Computed values

scheelite SrWO4 by DFT-r2SCAN => E_f -2.9 eV/atom [measured: formation enthalpy = -2.8324 eV/atom (tetragonal, 298 K)]
TlVO3 in P21/m by DFT-r2SCAN => E_f -2.1 eV/atom
AgBO2 in I-42d by HSE06+D3 => E_f -1.5 eV/atom
Au5Bi2Sb4 in No. 164 by r2SCAN+D4 => E_f 0.0 eV/atom